DFT results

Q: What does r2SCAN+U give for NaV2O4 (Pmmn) (remark: has imaginary modes; without LO-TO splitting)?
A: The highest optical phonon frequency at Γ is 699 cm^-1.